Crystal & Symmetry & System & Functional & Remark & Result \\
\hline
SrAgAsO₄ & Cmcm & Li-for-Sr substitution & r2SCAN with HSE06 band edges & further charges may be stable & unpaired electron count at charge 0 1; unpaired electron count at charge -1 0.00 \\
stannite Cu2ZnSiTe4 & I-42m & Al on Zn's site, in the growth that favours it most & r2SCAN+rVV10 with HSE06 band edges & further charges may be stable & defect formation energy E^f for a mid-gap Fermi level 0.69 eV \\
Ca4PtO6 & R-3c & (01-12) surface, ending in half a plane of O over half a plane of PtO and Ca, from the bulk band edges & DFT-HSE06 & - & VBM depth below vacuum 5.8 eV \\
Ba₄RhSbO₈ & Cmmm & Ba-site vacancy, site 4j at 0 0.14 0.5 & r2SCAN with HSE06 band edges & further charges may be stable & (-/2-) double acceptor level above the valence band 1.32 eV; (-/2-) double acceptor level below the conduction band 0.52 eV \\
IrP₀.₇₅As₂.₂₅ & Im-3 & random substitutional alloy & DFT-r2SCAN & - & formation energy from the elements -0.5 eV atom⁻¹ \\
B-Ta₂O₅ & C2/c & Cu in an interstitial position & r2SCAN with HSE06 band edges & further charges may be stable & unpaired electron count at charge +3 2; unpaired electron count at charge +2 1; unpaired electron count at charge +1 0.00 \\
ZrCoGa & P-62m & dilute Mn dopant & DFT-r2SCAN & it replaces Ga & enthalpy of solution at saturation 0.66 eV; volume change 1.5 Å³ per solute atom; impurity moment μ_imp 3.6 μ_B \\
(01-12) Zr₂NiAl₃ surface & R-3m & top layer half a layer of Zr, then 2 Al and, on the other side, top layer half a layer of Zr, then NiAl & DFT-r2SCAN & - & average surface energy 2.02 J m-2; isotropic part of the mean tensile surface stress 1.5 N/m \\
K3Ge(OH)S3·H2O & P-1 & Co on Ge's site & DD-RSH-CAM & further charges may be stable & (0/-) acceptor level above the valence band 1.54 eV; (0/-) acceptor level below the conduction band 4.31 eV; (-/2-) double acceptor level above the valence band 3.11 eV; (-/2-) double acceptor level below the conduction band 2.74 eV \\
(100) La₂Ti₄O₁₁ surface & C2/c & top layer O, then La, from the bulk band edges & DFT-r2SCAN & - & VBM depth below vacuum 6.6 eV \\
(001) Na₃MgHP₂O₈ surface & P-1 & top layer half a layer of NaH, then O, from the bulk band edges & DFT-r2SCAN & - & electron affinity χ 0.3 eV \\
Ca3Y3ScS8 & R-3m & (01-12) surface, ending in S over Ca2Y2S2 & DFT-r2SCAN & - & E_vac − E_F 2.2 eV \\